DFT results

tetragonal ordered Hf$_{0.5}$Zr$_{0.5}$SiO$_4$ (I-4m2)
functional: HSEsol
remark: doubtful: it includes the strain energy of another functional's geometry
energy of mixing from HfSiO4 and ZrSiO4 in the I41/amd structure: 0.617 meV/atom